First-principles data

[PBEsol] InAlO₃ (101̄0) (P6₃/mmc), 8.5 Å thick layer: E_surf = 1.06 J m-2